compound & space group & system & theory & remark & net μ$_{spin}$ per cell [Bohr magnetons] & largest local magnetic moment (spin contribution) [Bohr magnetons] \\
\hline
alpha-zinc orthovanadate & - & Sn$_{\mathrm{V}}$, 1-in-4 replacement & r2SCAN meta-GGA & - & 0.998 & 0.164 \\
copper(II) hexafluorosilicate & P$\bar{1}$ & O$_{\mathrm{F}}$ (site 1 of 3), 16.7% O doping & mBJ & - & 2 & 0.882 \\
Y$_{2}$VO$_{5}$ & C2/c & W$_{\mathrm{Y}}$ (6-fold site), 1-in-8 replacement & SCAN+rVV10 & - & 7 & 1.519 \\
Ga$_{2}$Se$_{2}$Te & I4$_{1}$md & Ge$_{\mathrm{Ga}}$, 1-in-16 replacement & GGA-PBEsol & doubtful & 0.500 & 0.091 \\
α-vanadium pentoxide & Pmmn & Cu$_{\mathrm{V}}$, 1-in-8 replacement & GGA-PBEsol & - & 2 & 1.249 \\
gallium nitride & P4$_{2}$/mnm & Mn$_{\mathrm{Ga}}$, 1-in-16 replacement & r2SCAN meta-GGA & - & 4 & 3.361 \\
Sr$_{2}$GdNbO$_{6}$ & P2$_{1}$/c & Y$_{\mathrm{Sr}}$, 12.5% Y doping & r2SCAN meta-GGA & - & 29 & 6.917 \\
aluminum tetraoxycarbide & Cmc2$_{1}$ & P$_{\mathrm{O}}$ (site 2 of 3), 1-in-16 replacement & GGA-PBEsol & doubtful & 0.500 & 0.171 \\
Ga4Al4NP7 & P1 & Pb substituting for Ga (site 3 of 4), 1 in 8 & PBEsol+D3(BJ) & doubtful: the moment doesn't fit the electron count, so bands are partly filled on this k-mesh & 0.555 & 0.091 \\
Ta$_{2}$RuNiSi$_{2}$ & R3m & Va$_{\mathrm{Ta}}^{0}$ (next to 1 Ni and 3 Ru), 24 atoms per supercell & r2SCAN meta-GGA & - & 0.926 & 0.171 \\
Na$_{2}$AuCoO$_{4}$ & Amm2 & O$_{\mathrm{i}}^{0}$, 32 atoms per supercell & GGA-PBEsol & not the ground state; doubtful & 8 & 1.513 \\
γ-gallium selenide & - & In$_{\mathrm{Se}}$ (site 2 of 2), 1-in-14 replacement & MS0 & - & 0.970 & 0.147 \\
AuCoS2 & R-3m & Ni substituting for Co, 1 in 7 & r2SCAN meta-GGA & - & 1 & 0.710 \\
InGaSSe & C2/m & Va$_{\mathrm{Ga}}^{0}$, 24 atoms per supercell & DFT-LDA & - & 0.923 & 0.392 \\
FrRbMnF6 & F-43m & neutral Fr vacancy, 36-atom cell & HLE17 & - & 11 & 2.806 \\
β-K2SO4-type barium orthosilicate & - & Bi$_{\mathrm{Si}}$, 1-in-4 replacement & r2SCAN+rVV10 & - & 1 & 0.333 \\